DFT results

DD-PBE0 gives self-trapped holes (a peroxide at charge +2) in amorphous In-Ga-Zn oxide (In:Ga:Zn = 2:3:1) (around an O site at the top of the valence band (atoms within a few Å), original neighbours Ga 1.90 Å, Zn 1.96 Å, In 2.09 Å, Fermi energy at the conduction-band minimum, against the pristine film) (remark: a learned potential made the glass; not checked against measurements, and a related check on crystals missed; one site in one model) a formation energy (charge +2) of 4.05 eV.
harmonic transition-state theory on optB88-vdW//rev-vdW-DF2 gives cyclo[C(CC)CHCHCHCH]_ads → cyclo[C(CC)CCHCHCH]_ads + H_ads at the Al/Ru-terminated RuAl(110) surface (remark: the same calculation in rev-vdW-DF2 missed its lab check on barriers) a log10 of the forward rate constant in s⁻¹ (200 °C) of 7.6, a log10 of the forward rate constant in s⁻¹ (300 °C) of 8.6, a log10 of the forward rate constant in s⁻¹ (400 °C) of 9.3 and a log10 of the backward rate constant in s⁻¹ (300 °C, per site at unit coverages) of 8.3.
r2SCAN gives a Zn atom (bonded to 4 O; 3.00 Å from the defect) at interstitial H (charge +1; as a hydroxyl; nearest metals Ga at 2.5 Å, Zn at 2.6 Å, Zn at 2.7 Å, Ga at 2.8 Å and Zn at 3.0 Å) in amorphous Ga-Zn oxide (Ga:Zn = 1:2) (remark: not checked against measurements; a learned potential made the glass; includes a lasting rearrangement of the glass; without the cell's charged background, about 0.2 eV higher per unit of positive charge; with the core hole its sign may differ) an initial-state Zn 1s binding-energy shift (relative to its element's mean in the defect-free film) of 0.14 eV and an initial-state Zn 1s binding-energy shift (relative to the same atom without the defect) of 0.17 eV.
HSE06-D3(BJ)//r2SCAN+rVV10 with a ωB97M-V cluster correction predicts that the etch step (*N)2(*NH)SiH + HCl(g) → (*N)2(*NH)SiCl + H2(g) (HCl replacing H) on β-Si3N4(0001) with 6.0 Si-H and 6.0 NH per 100 Å² (A_cell = 1.50 nm²) (remark: not checked against measurements) has an adsorption energy before reaction (negative if bound) of -0.28 eV, a reaction energy (from the separated reactants to the separated products) of -0.97 eV, a reaction energy (from the separated reactants to the adsorbed products, before desorption) of -1.05 eV and a desorption energy of the gaseous product of 0.08 eV.
ωB97X-D3(BJ) predicts that the reactant complex of the gas-phase protolysis InF3 + CH3CH2OH → In(CH3CH2O)F2 + HF (singlet) has a In-F distance (bond that the reaction breaks) of 1.95 Å, a In-F Mayer bond order (bond that the reaction breaks) of 0.83, a H-O distance (bond that the reaction breaks) of 0.97 Å, a H-O Mayer bond order (bond that the reaction breaks) of 0.94, a In-O distance (bond that the reaction forms) of 2.21 Å and a In-O Mayer bond order (bond that the reaction forms) of 0.35.
r2SCAN gives InAs (F-43m) with Ga on 3.12% of the In sites (5.6×10²⁰ cm⁻³) (periodic array of neutral dopants, at the undoped r2SCAN+rVV10 lattice, no spin-orbit coupling) (remark: not checked against measurements) a band velocity relative to the undoped band's (corrected for the array's band folding, conduction band, at the level that one electron per dopant would reach) of 1, a spectral weight kept by the unfolded band (conduction band, at the level that one electron per dopant would reach) of 97 %, a share of the band on Ga (conduction band, at the level that one electron per dopant would reach) of 2.0 % and a share of the band on the replaced atom before doping (conduction band, at the level that one electron per dopant would reach) of 2.0 %.
rev-vdW-DF2//r2SCAN+rVV10 gives the reaction W(CO)6 → W(CO)5* + CO* (dissociative adsorption) on uncovered Rh(111) surface (in-plane supercell area 0.99 nm²) (remark: not checked against measurements; its electronic state is in doubt; r2SCAN+rVV10's magnetism here may be an artefact) an adsorption energy before reaction (negative if bound) of -2.65 eV and a reaction energy (from the separated reactants to the product) of -3.66 eV.
r2SCAN gives As on Ge's site next to N on O's site in rutile GeO2 [P42/mnm] (in its lowest form at each charge) (remark: not checked against measurements) a relaxation volume (charge 0) of 0.9 Å³, a slope of the formation energy with tensile biaxial strain in the (001) plane (charge 0) of -26 meV/% and a slope of the formation energy with tensile strain under uniaxial stress along [100] (charge 0) of -7 meV/%.
r2SCAN on r2SCAN+rVV10 geometries predicts that the reaction Zr-O + NH3 → Zr-NH2 + H-O of one molecule with one Zr-O bond in amorphous Zr2Al2O7 network (one typical site: 2.17 Å bond, attacked Zr with 7 O neighbors, leaving O with 1 Al and 2 Zr neighbors, angles to the bond 97° and 107°) (remark: barely checked against measurements; a learned potential made the glass; other bonds change too; probably about 0.2 eV too low, to judge by coupled cluster on molecules; the search is unsure in glasses with a metal; the attacked bond doesn't fully break) has a transition-state energy (relative to the free gas and the empty glass) of 3.84 eV.
rev-vdW-DF2 predicts that an ordered monolayer of the phosphonic acid C11H26NO3P (R-PO(OH)2 → RPO3H* + ½ H2, R = 11-aminoundecyl) on unmodified platinum (111) (coverage 5 molecules nm⁻², 1 per surface cell) (remark: this kind of calculation missed its lab check; includes a rearrangement of the surface) has a monolayer thickness (from the uncoated surface's top atom to the molecules', not counting H) of 15.9 Å.
PBE0-D3(BJ)//ωB97X-D3(BJ) predicts that the reactant complex of the gas-phase oxidative addition NbHCp2 + Si2H6 → NbH(SiH3)2Cp2 (triplet) (remark: not checked against measurements) has an enthalpy at 298 K relative to the separated reactants of -14.7 kJ/mol.
rev-vdW-DF2 on r2SCAN+rVV10 geometries gives one Hf atom on free-standing monolayer 1T-HfSe2 with two Se vacancies, one in each face and as close as they can be (remark: not checked against measurements; the empty opening is metastable) a barrier to pass through the sheet from where it lands of 1.16 eV.
r2SCAN+rVV10 predicts that a heterobilayer with GaSe on top of polar CuBiP2Se6 (cells: √3×√3 on 1×1, rotation: 30°, strained to fit: polar layer, its dipole: away from GaSe, its contact side: without Cu) (remark: not checked against measurements) has an interlayer binding energy of 15.38 meV/Å², an interlayer spacing between the facing atomic planes of 3.290 Å, an electrostatic potential step (vacuum above minus below) of -0.308 V and an electron transfer from the polar layer to GaSe of 0.83 ×10¹² cm⁻².
r2SCAN on HSE06 geometries predicts that Hf on Al's site next to Si on Al's site in θ-Al2O3 [C2/m] (charge -1, spin 1/2, on the Al site with 4 O at a mean 1.77 Å and the Al site with 6 O at a mean 1.93 Å, about Cs symmetry, nucleus: Hf with 6 O at 2.03 to 2.35 Å, part of the defect and with the most spin) has a net spin on the atom (in its Voronoi cell) of 0.299 electrons.
r2SCAN predicts that an O atom (neighbours Ga at 1.86 Å (which has 4 O), In at 2.03 Å (4 O), Zn at 2.07 Å (4 O); 2.88 Å from the defect) at an O vacancy (charge +2; the missing O was bonded to 4 In; nearest metals In at 2.2 Å, In at 2.5 Å, In at 2.6 Å, In at 2.7 Å and In at 3.1 Å) in amorphous indium gallium zinc oxide with an atomic ratio of In:Ga:Zn = 3:1:1 (remark: such values missed their lab check; a learned potential made the glass) has a quadrupole coupling C_Q of ¹⁷O of 4.31 MHz and a field-gradient asymmetry η of 0.78.
r2SCAN+rVV10//rev-vdW-DF2 predicts that the reaction Mo(CH2CHCH2)Cp(CO)2* + O* → Mo(CH2CHCH2)(CO)2* + cyclo[CH(O)CHCHCHCH]* on Mo(111) (remark: this method puts whole depositions too far uphill) has a reaction energy (each species adsorbed separately) of 0.40 eV.
r2SCAN predicts that anatase TiO2:Sb (I41/amd) with Sb_Ti on 6.25% of Ti sites, 1.8×10²¹ cm⁻³ (periodically repeated neutral dopants, lattice constants fixed at the undoped r2SCAN values, no SOC) (remark: not checked against measurements) has a number of free electrons per dopant of 1.
HISS predicts that an O vacancy near the interface of ZrO2/SiO2 on Si(001) (0.1 Å into the amorphous ZrO2 from interface 3, the second interface of SiO2 with ZrO2, at a site bonded to 1 Si + 2 Zr) (remark: one site in one model; a lower structure may be missing; the same calculation in HSE06 missed its lab check) has an effective correlation energy U (charge +1) of -1.81 eV.
DD-r2SCAN gives a H–Al defect pair (H_i–Al_Si) in α-quartz SiO2 [P3_221, #154] (spin magnetic moments of 0 and 1 μB in charge states 0 and -1, respectively) (remark: one charge is never the lowest (negative U); one vibration describes it poorly; the carrier changes its orbital on the way; from an extrapolated curve; such barriers missed their lab check, and real ones can be far lower) a classical capture barrier from the configuration-coordinate curves (electron capture at charge 0) of 0.62 eV and a Marcus capture barrier (electron capture at charge 0) of 0.60 eV.
ωB97X-D3(BJ) predicts that the homogeneous gas-phase protolytic reaction between SiBr3OCH3 and CH3OH producing SiBr2(OCH3)2 and HBr has a Si-Br distance (reacting bond in the first reactant) of 2.19 Å, a Si-Br Mayer bond order (reacting bond in the first reactant) of 1.21, a Hirshfeld charge on the Si in the first reactant of 0.34 e, a H-O distance (reacting bond in the second reactant) of 0.96 Å and a H-O Mayer bond order (reacting bond in the second reactant) of 0.98.
HSE06 gives Sb on Se's site in free-standing monolayer 1T-ZrSe2 (remark: not checked against measurements) a formation energy when neutral (from solid Sb and solid Se) of 2.96 eV.
LDA predicts that a single CuInP2S6-type layer of CuYP2Se6 (in a form with the mobile ion in the middle plane, moved towards the phosphorus, on the polar form's lattice) (remark: not checked against measurements) has an energy relative to the polar form of 19.17 meV per 10-atom cell.
r2SCAN predicts that a Ga atom (bonded to 5 O; 2.62 Å from the defect) at interstitial H (charge -1; as H on metal; nearest metals Zn at 1.6 Å, Ga at 2.6 Å, Zn at 2.7 Å, Zn at 3.0 Å and Ga at 3.0 Å) in amorphous GaZnO_x (Ga/Zn = 1/5) (remark: such values missed their lab check; a learned potential made the glass; usually not the lowest form at this charge; includes a lasting rearrangement of the glass) has a quadrupole coupling C_Q of ⁷¹Ga of -13.0 MHz and a field-gradient asymmetry η of 0.55.
r2SCAN on r2SCAN+rVV10 geometries predicts that a surface Si atom (bonded to 3 Si, and to O of the adsorbate; 0.3 Å below the adsorbate-free surface's top heavy atom; one of 2 alike) beside reacted MoO2Cl2 (split into ClMoO2 (on Si) and Cl (on Si)) on bare (100)-oriented silicon surface with asymmetric dimers in a primitive (2×2) pattern (adsorbed at a surface density of 0.85 × 10¹⁴ per cm²) (remark: other products may be lower) has a Bader charge of Si (ground state) of 0.75 e, a Bader charge of Si (with the core hole, counting its charge) of -0.24 e and a range of the initial-state Si 2p3/2 shifts over the like atoms (highest less lowest) of 0.06 eV.
HSE06 on r2SCAN geometries predicts that an O atom (of a hydroxyl; neighbours Ga at 1.85 Å (which has 4 O), In at 2.35 Å (6 O), In at 2.49 Å (6 O); H at 1.013 Å; 1.01 Å from the defect) at interstitial H (charge +1; as a hydroxyl; nearest metals Ga at 2.4 Å, In at 2.8 Å, Ga at 2.8 Å, In at 3.0 Å and Ga at 3.1 Å) in amorphous InGaO_x (In/Ga = 1/2) (remark: such values missed their lab check; a learned potential made the glass) has a quadrupole coupling C_Q of ¹⁷O of -4.60 MHz and a field-gradient asymmetry η of 0.51.
PBEsol on r2SCAN geometries predicts that vacancy-assisted Ag migration in V2AlC (vanadium aluminum carbide) [P6_3/mmc, #194] (replacing aluminum, with an aluminum-site vacancy as its partner) (remark: not checked against measurements) has a solute-vacancy binding energy (positive if they attract) of -0.07 eV.
HSE06 on r2SCAN geometries gives an O atom (bonded to 1 In and 3 Zn; 3.91 Å from the defect) at interstitial H (charge -1; as H on metal; nearest metals Zn at 1.6 Å, Zn at 2.4 Å, Zn at 2.4 Å, Zn at 2.7 Å and Zn at 3.2 Å) in amorphous InZnO_x (In/Zn = 1/3) (remark: such values missed their lab check; a learned potential made the glass; usually not the lowest form at this charge; includes a lasting rearrangement of the glass) a quadrupole coupling C_Q of ¹⁷O of -2.86 MHz.
HSE06 ΔSCF on r2SCAN geometries predicts that Te on P's site next to Zn on Ga's site in zinc-blende GaP [F-43m] (charge 0, atom: Zn with 3 P at 2.32 Å and 1 Te at 2.65 Å, part of the defect) (remark: such values missed their lab check, which had only other elements; one k-point can split like atoms by about 0.3 eV) has a core-level Zn 2p binding-energy shift (relative to Zn on Ga's site at charge -1) of 0.57 eV.
LDA on r2SCAN+rVV10 geometries predicts that a shorted capacitor of polar (Pca21) Hf0.5Zr0.5O2 (111) between Ru(0001) electrodes (6 cation planes thick, ordered alloy, hcp Ru strained to fit the film, abrupt single-domain model, polarization counted from cubic fluorite, with Pt in place of the metal of the electrode's first plane at its top interface) (remark: not checked against measurements) has a difference between the polarities in the two interfaces' mean electron barrier (polarized up minus down) of -0.21 eV and an energy difference between the polarities (polarized up minus down) of -0.47 J/m².
HSE06 ΔSCF on r2SCAN+rVV10 geometries gives a C atom (bonded to H, C and S, and to Ge of the surface; one of 2 alike) of intact adsorbed thiophene on bare (100)-oriented germanium surface with asymmetric dimers in a primitive (2×2) pattern (adsorbed at a surface density of 0.78 × 10¹⁴ per cm²) (remark: its lab check passed, but had no case like this) a core-level C 1s binding energy (from the vacuum level of the adsorbate-free surface, calibrated to one measured line) of 289.49 eV.
r2SCAN predicts that an O atom (bonded to 4 In; 3.99 Å from the defect) at interstitial H (charge +1; as a hydroxyl; nearest metals Zn at 2.4 Å, Ga at 2.5 Å, In at 2.6 Å, In at 2.8 Å and In at 2.9 Å) in amorphous In-Ga-Zn oxide (In:Ga:Zn = 4:1:1) (remark: not checked against measurements; a learned potential made the glass; without the cell's charged background, about 0.2 eV higher per unit of positive charge; with the core hole its sign may differ) has an initial-state O 1s binding-energy shift (relative to its element's mean in the defect-free film) of 0.18 eV and an initial-state O 1s binding-energy shift (relative to the same atom without the defect) of 0.08 eV.
r2SCAN on r2SCAN+rVV10 geometries gives a Cl atom (bonded to Zr, and to Hf of the surface; one of 2 alike) of intact adsorbed ZrCl4 on monoclinic HfO2 with a fluorinated (001) face carrying bridging fluorine at an areal density of 7.6 nm⁻² (adsorbed at a surface density of 0.95 × 10¹⁴ per cm²) (remark: one of several forms of this termination; the surface is metastable, as it has a lower form) a Bader charge of Cl (ground state) of -0.63 e, a Bader charge of Cl (with the core hole, counting its charge) of 0.06 e and an adsorbate's gain of Bader electrons with the core hole (which overstates the charge transfer) of 0.18.